Calculated properties

compound	symmetry	system	observed	theory	remark	result
Cd2OS	I-42d	Cd vacancy	-	a hydrogen-like model (on r2SCAN's band mass)	a hydrogen-like estimate	ionisation energy of the defect's deepest level with respect to the nearer band edge (HSE06) 0.24 eV
orthorhombic Dy₂Se₃	Fddd, No. 70	-	-	HSE06	4f levels left out	calculated electronic band gap 2.06 eV
orpiment (As2S3)	P21/c	-	band gap 2.6 eV (monoclinic)	HSE06	-	calculated electronic band gap 2.78 eV
orthorhombic CaLaGa₃O₇	Cmm2, No. 35	-	-	r2SCAN	-	formation energy of a surface O vacancy 3.22 eV
NiTaO4	I41md	(100) surface	-	r2SCAN	-	E_surf 0.85 J/m^2
orthorhombic NbPd₂Pt	Pmmn, No. 59	(0 0 1)-oriented surface	-	r2SCAN	-	E_surf 1.83 J/m^2
orthorhombic Mg₂ZnTe₃	Cmc2₁, No. 36	-	-	the study of doping limits (r2SCAN, against HSE06's band edges)	-	E_C − E_F at the n-type doping limit 0.47 eV
cubic Y₁₆Zn₇PdS₃₂	P4̄3m, No. 215	(1 1 0)-oriented surface	-	r2SCAN	-	E_surf 0.72 J/m^2
tetragonal WSi₂	-	-	-	r2SCAN	-	minimum site-exchange energy of two unlike atoms 6.08 eV
BaSr2CoO5	I4/mcm	-	-	HSE06	-	calculated electronic band gap 1.98 eV
monoclinic ScTi₅N₆	C2/m, No. 12	-	-	r2SCAN+rVV10	-	mass density 5.26 g/cm3; ΔE vs. competing phases 9 meV atom⁻¹; cohesion energy 6.85 eV/atom; DOS(E_F) 0.36 per eV per atom
wurtzite InP	P6₃mc, No. 186	-	InP (F-43m): static permittivity 12.4 (300 K)	HSE06+D3	-	total (electronic + ionic) dielectric constant 11.1
double perovskite Ca₂CrWO₆	-	(0 1 0)-oriented surface	-	r2SCAN	-	ionization potential (IP) 4.44 eV
ScGa2	Imma	-	-	r2SCAN+rVV10	-	formation energy -0.64 eV/atom
tetragonal CaMnC	P4/nmm, No. 129	(0 0 1)-oriented surface	-	RPBE	-	RPBE ΔE_ads(*N) -1.35 eV
orthorhombic PrPd₂Al	Pnma, No. 62	(1 0 1)-oriented surface	-	RPBE	on (101), S next to Pr, H to Pd	ΔE‡(H₂S* dissociation, RPBE) 0.05 eV; RPBE transition-state energy for H₂S dissociation -0.373 eV